Computed values

Compound  System  Functional  Bader charge of the reacting C atom at the transition state [e]  Bader charge of the reacting H atom at the transition state [e]
clean (0001) surface of ruthenium  reaction Ru(chd)(CO)3 → C9H7O3Ru* + H* (by C-H scission; Ru(chd)(CO)3 = tricarbonyl(1,3-cyclohexadiene)ruthenium) at a full inhibitor layer of acetic acid (bound by AcOH → C2H3O2* + ½ H2; 7.6 per nm²), less one molecule per cell,, 1.57 nm² cell  r²SCAN+rVV10  -0.02  -0.14